Simulation summary

We ran HISS on vacant O site in amorphous InGaZnO4 (3 K/ps quench) (Fermi level at the conduction band minimum, against ½O2) (remark: a learned potential made the glass; not checked against measurements; some of its traps are shallow in r2SCAN, and may ionise in a larger cell) and found that its σ(E_f) over sites, q = 0 is 0.43 eV.